{"formula": "orthorhombic La2Pt8B", "sg": "Amm2", "xc": "DFT (r2SCAN)", "Vzz at the La nucleus [×10²¹ V/m²]": -5.04, "η of the EFG at La": 0.92, "magnitude of CQ(La) [MHz]": 25.1, "highest pure quadrupole resonance frequency of lanthanum [MHz]": 4.89, "Vzz at the B nucleus [×10²¹ V/m²]": 1.24, "η of the EFG at B": 0.48}
{"formula": "CeI2Br2", "sg": "C2/c", "xc": "r2SCAN+rVV10", "Vzz at the Ce nucleus [×10²¹ V/m²]": -6.91, "η of the EFG at Ce": 0.77, "Vzz at the I nucleus [×10²¹ V/m²]": -16.0, "η of the EFG at I": 0.30, "magnitude of CQ(I) [MHz]": 266, "highest pure quadrupole resonance frequency of iodine [MHz]": 78.3}